## orthorhombic Sr2Ir2Zn [Immm]
r2SCAN results
interband part of Im ε(ω) at a photon energy of 3 eV: 11
interband part of Im ε(ω) at a photon energy of 5 eV: 5.4

## tetragonal Cu2Si [I4_1/amd]
r2SCAN results
interband part of Im ε(ω) at a photon energy of 3 eV: 12
interband part of Im ε(ω) at a photon energy of 5 eV: 7.3

## Rh2ZnIn [P4/mmm]
r2SCAN results
interband part of Im ε(ω) at a photon energy of 0.5 eV: 22
interband part of Im ε(ω) at a photon energy of 0.75 eV: 18
interband part of Im ε(ω) at a photon energy of 1 eV: 18
interband part of Im ε(ω) at a photon energy of 1.25 eV: 19
interband part of Im ε(ω) at a photon energy of 1.5 eV: 19
interband part of Im ε(ω) at a photon energy of 2 eV: 19

## tetragonal HfZrIr4Zn2 [P4/mmm]
r2SCAN results
interband part of Im ε(ω) at a photon energy of 0.5 eV: 53
interband part of Im ε(ω) at a photon energy of 0.75 eV: 46
interband part of Im ε(ω) at a photon energy of 1 eV: 44
interband part of Im ε(ω) at a photon energy of 1.25 eV: 41
interband part of Im ε(ω) at a photon energy of 1.5 eV: 40
interband part of Im ε(ω) at a photon energy of 2 eV: 22

## tetragonal Co4Ni4Ir [I4/mmm]
r2SCAN results
interband part of Im ε(ω) at a photon energy of 0.5 eV: 103
interband part of Im ε(ω) at a photon energy of 0.75 eV: 77
interband part of Im ε(ω) at a photon energy of 1 eV: 53
interband part of Im ε(ω) at a photon energy of 1.25 eV: 45
interband part of Im ε(ω) at a photon energy of 1.5 eV: 35
interband part of Im ε(ω) at a photon energy of 2 eV: 23

## orthorhombic NaHg6In [Cmmm]
r2SCAN results
interband part of Im ε(ω) at a photon energy of 0.5 eV: 114
interband part of Im ε(ω) at a photon energy of 0.75 eV: 40
interband part of Im ε(ω) at a photon energy of 1 eV: 25
interband part of Im ε(ω) at a photon energy of 1.25 eV: 23
interband part of Im ε(ω) at a photon energy of 1.5 eV: 20
interband part of Im ε(ω) at a photon energy of 2 eV: 20

## rhombohedral Nb3Mo3Al2 [R32]
r2SCAN results
interband part of Im ε(ω) at a photon energy of 0.5 eV: 112
interband part of Im ε(ω) at a photon energy of 0.75 eV: 75
interband part of Im ε(ω) at a photon energy of 1 eV: 51
interband part of Im ε(ω) at a photon energy of 1.25 eV: 39
interband part of Im ε(ω) at a photon energy of 1.5 eV: 30
interband part of Im ε(ω) at a photon energy of 2 eV: 27

## orthorhombic Sc3Ag4Zn4 [Immm]
r2SCAN results
interband part of Im ε(ω) at a photon energy of 0.5 eV: 114
interband part of Im ε(ω) at a photon energy of 0.75 eV: 56
interband part of Im ε(ω) at a photon energy of 1 eV: 37
interband part of Im ε(ω) at a photon energy of 1.25 eV: 25
interband part of Im ε(ω) at a photon energy of 1.5 eV: 19
interband part of Im ε(ω) at a photon energy of 2 eV: 11

## orthorhombic La6Pd5Ag [Immm]
r2SCAN results
interband part of Im ε(ω) at a photon energy of 0.5 eV: 31
interband part of Im ε(ω) at a photon energy of 0.75 eV: 13
interband part of Im ε(ω) at a photon energy of 1 eV: 8.7
interband part of Im ε(ω) at a photon energy of 1.25 eV: 6.9
interband part of Im ε(ω) at a photon energy of 1.5 eV: 7.1
interband part of Im ε(ω) at a photon energy of 2 eV: 18

## orthorhombic Sr3Ca4Au4 [Immm]
r2SCAN results
interband part of Im ε(ω) at a photon energy of 3 eV: 2.3
interband part of Im ε(ω) at a photon energy of 5 eV: 4.2

## orthorhombic HfZn4 [Imma]
r2SCAN results
interband part of Im ε(ω) at a photon energy of 3 eV: 12
interband part of Im ε(ω) at a photon energy of 5 eV: 11

## Pd3Cu [Imm2]
r2SCAN results
interband part of Im ε(ω) at a photon energy of 3 eV: 11
interband part of Im ε(ω) at a photon energy of 5 eV: 6.0

## rhombohedral ScTiAs2 [R-3m]
r2SCAN results
interband part of Im ε(ω) at a photon energy of 3 eV: 14
interband part of Im ε(ω) at a photon energy of 5 eV: 8.7

## CaY4Cu5 [P4/mmm]
r2SCAN results
interband part of Im ε(ω) at a photon energy of 0.5 eV: 76
interband part of Im ε(ω) at a photon energy of 0.75 eV: 51
interband part of Im ε(ω) at a photon energy of 1 eV: 27
interband part of Im ε(ω) at a photon energy of 1.25 eV: 12
interband part of Im ε(ω) at a photon energy of 1.5 eV: 6.9
interband part of Im ε(ω) at a photon energy of 2 eV: 5.1

## Sr2Ni4InGe3 [P-4m2]
r2SCAN results
interband part of Im ε(ω) at a photon energy of 0.5 eV: 72
interband part of Im ε(ω) at a photon energy of 0.75 eV: 49
interband part of Im ε(ω) at a photon energy of 1 eV: 30
interband part of Im ε(ω) at a photon energy of 1.25 eV: 22
interband part of Im ε(ω) at a photon energy of 1.5 eV: 16
interband part of Im ε(ω) at a photon energy of 2 eV: 11

## La6PTe3S2 [C2/m]
r2SCAN+rVV10 results
interband part of Im ε(ω) at a photon energy of 3 eV: 4.9
interband part of Im ε(ω) at a photon energy of 5 eV: 8.1